Task: estimate the LAK on r²SCAN geometries result for a Ga atom (bonded to 4 O; 2.65 Å from the defect) at an O vacancy (charge +2; the missing O was bonded to 2 Ga and 1 Zn; nearest metals Zn at 1.9 Å, Ga at 2.1 Å, Ga at 2.7 Å, In at 3.6 Å and Ga at 3.8 Å) in InGaZnO4 in the amorphous state (remark: such values missed their lab check; a learned potential made the glass; includes a lasting rearrangement of the glass).
Answer: ⁷¹Ga quadrupolar coupling constant C_Q 25.0 MHz